Computed values

formula, space group, method, remark, result
CsTh2I5, P-1, r2SCANh, -, largest site-resolved magnetic moment 0.10 Bohr magnetons; volume magnetization μ0M 0.00 T
Pd15Se2, P-4m2, DFT (r2SCAN), the magnetic order is undecided, largest site-resolved magnetic moment 0.44 Bohr magnetons; volume magnetization μ0M 0.15 T; spin polarization ratio at the Fermi energy (absolute value) 45 %; energy of the lowest non-ferromagnetic order relative to the ferromagnetic state 0.0 meV per magnetic atom
V₄CoNi₃Cu₄, "P1̄, No. 2", DFT (r2SCAN), -, largest site-resolved magnetic moment 0.93 Bohr magnetons; volume magnetization μ0M 0.00 T; spin polarization ratio at the Fermi energy (absolute value) 0.00 %; energy of the lowest non-ferromagnetic order relative to the ferromagnetic state -22 meV per magnetic atom
Ni₂Pd₃Te₅Se₅, "Pca2₁, No. 29", r2SCAN+rVV10, -, largest site-resolved magnetic moment 0.81 Bohr magnetons; volume magnetization μ0M 0.00 T; spin polarization ratio at the Fermi energy (absolute value) 0.00 %; energy of the lowest non-ferromagnetic order relative to the ferromagnetic state -37 meV per magnetic atom
Cr₃Nb₉S₁₆, "P6̄, No. 174", DFT (r2SCAN), -, largest site-resolved magnetic moment 2.50 Bohr magnetons; volume magnetization μ0M 0.00 T; spin polarization ratio at the Fermi energy (absolute value) 0.00 %; energy of the lowest non-ferromagnetic order relative to the ferromagnetic state -26 meV per magnetic atom
V₃Pd₂₂In₇, "Fmmm, No. 69", DFT (r2SCAN), -, largest site-resolved magnetic moment 1.59 Bohr magnetons; volume magnetization μ0M 0.01 T; spin polarization ratio at the Fermi energy (absolute value) 1 %
ZrMnSi, "P4/nmm, No. 129", DFT (r2SCAN), -, largest site-resolved magnetic moment 3.12 Bohr magnetons; volume magnetization μ0M 0.00 T; spin polarization ratio at the Fermi energy (absolute value) 0.00 %; energy of the lowest non-ferromagnetic order relative to the ferromagnetic state -29 meV per magnetic atom
KCa₆V₄O₁₇, "R3̄m, No. 166", r2SCAN+U, the magnetic order is undecided, largest site-resolved magnetic moment 0.89 Bohr magnetons; volume magnetization μ0M 0.03 T; energy of the lowest non-ferromagnetic order relative to the ferromagnetic state 0.0 meV per magnetic atom
Ti₄(CN₂)N₄, "Immm, No. 71", DFT (r2SCAN), the magnetic order is undecided, largest site-resolved magnetic moment 0.21 Bohr magnetons; volume magnetization μ0M 0.06 T; spin polarization ratio at the Fermi energy (absolute value) 2 %; energy of the lowest non-ferromagnetic order relative to the ferromagnetic state -1 meV per magnetic atom
ordered Ba₀.₁Ca₀.₉Ir₂, "R3̄m, No. 166", DFT (r2SCAN), the magnetic order is undecided, largest site-resolved magnetic moment 0.28 Bohr magnetons; volume magnetization μ0M 0.03 T; spin polarization ratio at the Fermi energy (absolute value) 3 %; energy of the lowest non-ferromagnetic order relative to the ferromagnetic state 0.0 meV per magnetic atom
NaCo2S2, Pnma, DFT (r2SCAN), -, largest site-resolved magnetic moment 1.98 Bohr magnetons; volume magnetization μ0M 0.04 T; spin polarization ratio at the Fermi energy (absolute value) 4 %
Ca6Mn5TiO18, P21/c, r2SCAN+U, the magnetic order is undecided, largest site-resolved magnetic moment 2.55 Bohr magnetons; volume magnetization μ0M 0.00 T; energy of the lowest non-ferromagnetic order relative to the ferromagnetic state -16 meV per magnetic atom